Simulation summary

indium gallium oxide (amorphous, 1 In per 5 Ga), O atom (bonded to 3 Ga; 3.58 Å from the defect) at an O vacancy holding one H (charge +1; as H on metal; the missing O was bonded to 3 Ga; nearest metals Ga at 1.9 Å, Ga at 2.2 Å, Ga at 2.5 Å, Ga at 3.4 Å and Ga at 3.4 Å)
functional: r2SCAN
remark: such values missed their lab check; a learned potential made the glass; includes a lasting rearrangement of the glass
C_Q (e²qQ/h) of ¹⁷O: 4.40 MHz
EFG asymmetry parameter η: 0.20

cubic ScAl (#221), vacancy-assisted silver migration, on the Al sublattice, in a pair with one Al vacancy
functional: RPBE on r2SCAN geometries
remark: not checked against measurements; the whole cell distorts, so it may depend on the cell's size; an upper bound; activation energies built on it missed their lab check
migration barrier in all three dimensions: 2.39 eV
E$_{saddle}$,max (solute hops) − E$_{min}$ (solute–vacancy pair): 2.10 eV

MgO (Fm-3m), N on O's site next to N on O's site, charge +3, C2v symmetry, local vibrational mode: the 2nd highest of 2, an asymmetric Mg-N-Mg stretch
functional: r2SCAN
fraction of the mode's kinetic energy on the other of the two defect N atoms: 0.42
fraction of the mode's kinetic energy on a Mg atom 1.96 Å from the defect's N atom (larger fraction of 2 such atoms): 0.20
lower of the kinetic energy distribution (KED) fractions for the 2 magnesium atoms 1.96 Å from the defect's nitrogen: 0.20
fraction of the mode's kinetic energy on a nearby O atom: 0.06
vibration angle from a ⟨110⟩ direction for the other defect N atom: 0 deg

gas-phase reaction Re(SiH3)(CO)5 → Re(CO)5 + SiH3
functional: a collision-limit estimate on r2SCAN-D4//PBE0-D3(BJ)
remark: not checked against measurements
log10 of the upper limit to the high-pressure-limit rate constant (s⁻¹) at 200 °C: -10.6
log10 of the upper limit to the high-pressure-limit rate constant (s⁻¹) at 300 °C: -5.6
log10 of the upper limit to the high-pressure-limit rate constant (s⁻¹) at 400 °C: -2.0